Computed values

gold (Fm-3m), substrate-free layer, 0.71 nm thick, parallel to the (111) plane, 3 atomic layers, with 6.8 O atoms/nm² adsorbed in an ordered layer on the top face by DFT-r2SCAN (remark: not checked against measurements; partly reconstructed from the ideal cut; the adsorbed layer is unstable against desorbing as molecules) → adsorption energy per O atom (against ½ O2, negative if bound, without zero-point energy) 0.16 eV